Calculated properties

Formula  Space group  Case  Theory  Result
Cu6ZnO8  Fm-3m, cubic  neutral zinc-site vacancy (VZn), Zn-rich conditions  r²SCAN  defect formation energy without geometry optimisation 5.49 eV
benitoite-type BaSnSi3O9  -  neutral silicon-site vacancy (VSi), Si-rich conditions  r²SCAN  defect formation energy without geometry optimisation 16.15 eV; total magnetic moment change ΔM 2 μ_B
Mn3Al9Si  P63/mmc, hexagonal  neutral silicon-site vacancy (VSi), Si-rich conditions  r²SCAN  defect formation energy without geometry optimisation 2.29 eV
tetragonal MnFeAs  P4/nmm  neutral Fe vacancy, Fe-rich  r²SCAN  defect formation energy without geometry optimisation 0.24 eV
Y2GeO5  C2/c, monoclinic  neutral germanium-site vacancy (VGe), Ge-rich conditions  r²SCAN  defect formation energy without geometry optimisation 12.10 eV
CuGaCl4  P-42c, tetragonal  neutral gallium-site vacancy (VGa), Ga-rich conditions  r²SCAN  defect formation energy without geometry optimisation 5.74 eV
olivine Mn2GeS4  -  neutral germanium-site vacancy (VGe), Ge-rich conditions  r²SCAN  defect formation energy without geometry optimisation 4.69 eV
Ag2Al2SeS3  C2, monoclinic  neutral aluminum-site vacancy (VAl), Al-rich conditions  r²SCAN  defect formation energy without geometry optimisation 6.31 eV
WRu7  P-6m2, hexagonal  neutral tungsten-site vacancy (VW), W-rich conditions  r²SCAN  defect formation energy without geometry optimisation 4.17 eV
Heusler Pd2HfAl  -  neutral aluminum-site vacancy (VAl), Al-rich conditions  r²SCAN  defect formation energy without geometry optimisation 2.52 eV
Cu2Sb-type MnAlGe  P4/nmm  neutral Ge vacancy, Ge-rich  r²SCAN  defect formation energy without geometry optimisation 2.30 eV
Nb4Fe2N  Fd-3m, cubic  neutral niobium-site vacancy (VNb), Wyckoff 16c, x = 0, y = 0, z = 0, niobium-rich  r²SCAN  defect formation energy without geometry optimisation 3.26 eV
CuInO(PO4)  Pnma  neutral In vacancy, In-rich  r²SCAN  defect formation energy without geometry optimisation 9.51 eV
KTm2Cu3Se5  Cmcm, orthorhombic  neutral thulium-site vacancy (VTm), Tm-rich conditions  r²SCAN  defect formation energy without geometry optimisation 6.69 eV
L12 Cu3Au  Pm-3m, cubic  neutral gold-site vacancy (VAu), Au-rich conditions  r²SCAN  defect formation energy without geometry optimisation 1.80 eV
P2Se2O9  Cc, monoclinic  neutral selenium-site vacancy (VSe), under Se-rich growth conditions, 4a site at x = 0.03, y = 0.46, z = 0.04  r²SCAN  defect formation energy without geometry optimisation 7.89 eV; total magnetic moment change ΔM 2 μ_B